Computed values

crystal; space group; system; theory; remark; result
SnSiO4; F-43m; -; DFT-PBEsol; without LO-TO splitting; highest Γ-point phonon frequency 1080 cm-1
ordered Zr0.25Ti0.75Si; Pmm2, no. 25; -; DFT-PBE; -; "lattice constant a 3.681 Å; unit-cell edge length b 7.495 Å; unit cell dimension c 4.578 Å; density 4.565 g cm⁻³; average nearest-neighbor distance ⟨d_NN⟩ 2.620 Å"
Rb2GeSe3; C2/m; -; PBE0@PBE; -; theoretical bandgap 3.12 eV
ordered InP0.2As0.8; I-4, no. 82; +1% biaxial strain in the (001) plane; GFN1-xTB (tight binding); -; min. optical phonon freq. at Γ (imag. as negative) 41.23 cm-1